Simulation summary

amorphous InGaZnO4 cooled from the melt at 270 K/ps, Ga atom (bonded to 4 O; 3.38 Å from the defect) at an O vacancy holding one H (charge -1; as H on metal; the missing O was bonded to 1 In and 2 Ga; nearest metals Ga at 1.7 Å, Ga at 1.8 Å, In at 2.5 Å, Ga at 3.4 Å and Zn at 3.4 Å) by LAK on r²SCAN geometries (remark: such values missed their lab check; a learned potential made the glass; metals trap two of the electrons, and in HSE06 such forms are almost never as stable as charge +1; includes a lasting rearrangement of the glass) -> ⁷¹Ga quadrupolar coupling constant C_Q 12.8 MHz